Calculations on CdCN2 (R-3m, no. 166) ((0001)-plane biaxial strain: -2.4%, cell clamped out of plane) with r2SCAN meta-GGA yield a m_e* of 0.71 m₀.